Crystal; Symmetry; Method; Result
Y2IrB10; Pbam; DFT (r2SCAN); "Bader volume averaged over Y sites 14.1 Å³; Bader volume averaged over Ir sites 18.4 Å³; Bader volume averaged over B sites 8.7 Å³"
Na3Sr2PaTe6; C2/m; r2SCAN+rVV10; "Bader volume averaged over Na sites 10.4 Å³; Bader volume averaged over Sr sites 20.2 Å³; Bader volume averaged over Pa sites 22.3 Å³; Bader volume averaged over Te sites 51.6 Å³"
Pd12Zn3In; P4/mmm; DFT (r2SCAN); "Bader volume averaged over Pd sites 15.8 Å³; Bader volume averaged over Zn sites 11.2 Å³; Bader volume averaged over In sites 14.4 Å³"
VMo₂Si₆; C222; DFT (r2SCAN); "Bader volume averaged over V sites 9.7 Å³; Bader volume averaged over Mo sites 14.2 Å³; Bader volume averaged over Si sites 13.2 Å³"
NbCoAl; Amm2; DFT (r2SCAN); "Bader volume averaged over Nb sites 15.7 Å³; Bader volume averaged over Co sites 17.3 Å³; Bader volume averaged over Al sites 9.1 Å³"
CaSc₂Pd₄Zn; R3̄m; DFT (r2SCAN); "Bader volume averaged over Ca sites 12.7 Å³; Bader volume averaged over Sc sites 11.0 Å³; Bader volume averaged over Pd sites 23.8 Å³; Bader volume averaged over Zn sites 13.4 Å³"
TiCoRhCu; Pmmm; DFT (r2SCAN); "Bader volume averaged over Ti sites 9.1 Å³; Bader volume averaged over Co sites 12.6 Å³; Bader volume averaged over Rh sites 16.9 Å³; Bader volume averaged over Cu sites 12.2 Å³"
Ta2Fe3Si; P63/mmc; DFT (r2SCAN); "Bader volume averaged over Ta sites 14.4 Å³; Bader volume averaged over Fe sites 12.0 Å³; Bader volume averaged over Si sites 14.2 Å³"
MgAg₂ZnGa; P3m1; DFT (r2SCAN); "Bader volume averaged over Mg sites 6.6 Å³; Bader volume averaged over Ag sites 23.6 Å³; Bader volume averaged over Zn sites 17.6 Å³; Bader volume averaged over Ga sites 20.2 Å³"
Mg₆Pd₂Au; P3̄m1; DFT (r2SCAN); "Bader volume averaged over Mg sites 7.0 Å³; Bader volume averaged over Pd sites 42.7 Å³; Bader volume averaged over Au sites 34.8 Å³"
TiCrB4; Immm; DFT (r2SCAN); "Bader volume averaged over Ti sites 8.0 Å³; Bader volume averaged over Cr sites 8.7 Å³; Bader volume averaged over B sites 8.1 Å³"
Y₆Au₂C; P2₁/c; DFT (r2SCAN); "Bader volume averaged over Y sites 19.3 Å³; Bader volume averaged over Au sites 43.6 Å³; Bader volume averaged over C sites 19.8 Å³"
TaNb₂Pd; P4mm; DFT (r2SCAN); "Bader volume averaged over Ta sites 16.7 Å³; Bader volume averaged over Nb sites 16.3 Å³; Bader volume averaged over Pd sites 19.7 Å³"
C₁₂H₁₁ClFeO; P2₁; r2SCAN+rVV10; "Bader volume averaged over Fe sites 10.2 Å³; Bader volume averaged over H sites 6.4 Å³; Bader volume averaged over C sites 10.2 Å³; Bader volume averaged over O sites 18.4 Å³; Bader volume averaged over Cl sites 30.3 Å³"
Pb₂CuPuO₈; C2/m; r2SCAN+U; "Bader volume averaged over Pb sites 14.7 Å³; Bader volume averaged over Cu sites 10.4 Å³; Bader volume averaged over Pu sites 13.8 Å³; Bader volume averaged over O sites 14.1 Å³"
Y₃Co; Pnma; DFT (r2SCAN); "Bader volume averaged over Y sites 23.6 Å³; Bader volume averaged over Co sites 34.8 Å³"
Pd3Ag2Ga; Cmmm; DFT (r2SCAN); "Bader volume averaged over Pd sites 16.5 Å³; Bader volume averaged over Ag sites 15.9 Å³; Bader volume averaged over Ga sites 11.6 Å³"
Ba₆As₂P; P2₁/c; r2SCAN+rVV10; "Bader volume averaged over Ba sites 41.6 Å³; Bader volume averaged over As sites 50.0 Å³; Bader volume averaged over P sites 43.7 Å³"
KCu₂TcCl₈; P1̄; r2SCAN+U+rVV10; "Bader volume averaged over K sites 22.0 Å³; Bader volume averaged over Cu sites 13.3 Å³; Bader volume averaged over Tc sites 12.4 Å³; Bader volume averaged over Cl sites 28.6 Å³"
BaSrSb₃; Pnna; r2SCAN+rVV10; "Bader volume averaged over Ba sites 28.2 Å³; Bader volume averaged over Sr sites 21.2 Å³; Bader volume averaged over Sb sites 41.3 Å³"
Sr(N₃)F; P2₁/m; DFT (r2SCAN); "Bader volume averaged over Sr sites 17.1 Å³; Bader volume averaged over N sites 13.4 Å³; Bader volume averaged over F sites 14.9 Å³"
MgHgSn₂As₄; I4̄; r2SCAN+rVV10; "Bader volume averaged over Mg sites 7.3 Å³; Bader volume averaged over Hg sites 28.2 Å³; Bader volume averaged over Sn sites 25.1 Å³; Bader volume averaged over As sites 34.0 Å³"
La3SeS2; Immm; r2SCAN+rVV10; "Bader volume averaged over La sites 22.9 Å³; Bader volume averaged over Se sites 31.6 Å³; Bader volume averaged over S sites 28.4 Å³"
Ca5YAu6; Immm; DFT (r2SCAN); "Bader volume averaged over Ca sites 13.8 Å³; Bader volume averaged over Y sites 15.4 Å³; Bader volume averaged over Au sites 32.7 Å³"
La₃RuIn; P6₃/mmc; DFT (r2SCAN); "Bader volume averaged over La sites 26.8 Å³; Bader volume averaged over Ru sites 24.5 Å³; Bader volume averaged over In sites 45.8 Å³"
K₂Li₄AsP; Pmm2; DFT (r2SCAN); "Bader volume averaged over K sites 24.9 Å³; Bader volume averaged over Li sites 4.1 Å³; Bader volume averaged over As sites 58.1 Å³; Bader volume averaged over P sites 55.5 Å³"
CuZnAl₂; R3̄m; DFT (r2SCAN); "Bader volume averaged over Cu sites 18.4 Å³; Bader volume averaged over Zn sites 17.3 Å³; Bader volume averaged over Al sites 10.8 Å³"
Sc₂IrPd; P4/mmm; DFT (r2SCAN); "Bader volume averaged over Sc sites 10.1 Å³; Bader volume averaged over Ir sites 26.0 Å³; Bader volume averaged over Pd sites 22.4 Å³"
Y₃Ga₅SnO₁₄; P321; DFT (r2SCAN); "Bader volume averaged over Y sites 13.0 Å³; Bader volume averaged over Ga sites 8.2 Å³; Bader volume averaged over Sn sites 9.8 Å³; Bader volume averaged over O sites 13.8 Å³"
erbium trialuminide; R3̄m; DFT (r2SCAN); "Bader volume averaged over Er sites 16.4 Å³; Bader volume averaged over Al sites 19.5 Å³"
Na₂PdF₆; P321; DFT (r2SCAN); "Bader volume averaged over Na sites 8.3 Å³; Bader volume averaged over Pd sites 10.4 Å³; Bader volume averaged over F sites 16.3 Å³"
ScNi₄Ga₂Al; R3̄m; DFT (r2SCAN); "Bader volume averaged over Sc sites 9.6 Å³; Bader volume averaged over Ni sites 14.6 Å³; Bader volume averaged over Ga sites 13.5 Å³; Bader volume averaged over Al sites 6.2 Å³"